Calculated properties

harmonic transition-state theory on rev-vdW-DF2 gives the reaction SiH2I* → SiH2* + I* on Cu(111) (remark: this method missed its lab check on barriers) a 200 °C forward rate constant, log10(k/s⁻¹) of 12.6, a 300 °C forward rate constant, log10(k/s⁻¹) of 12.6, a 400 °C forward rate constant, log10(k/s⁻¹) of 12.6 and a log10 of the reverse rate constant in s⁻¹ at 300 °C, per site at unit coverages of 11.5.